First-principles data

When Li₃Au₃HF₅ (space group Cm, no. 8) is calculated with PBEsol (remark: doubtful: the cell and its end members may not have kept one structure), the LiAuH₂–LiAuF₂ mixing energy (R3̄m endmembers as reference) is -51.95 meV per atom.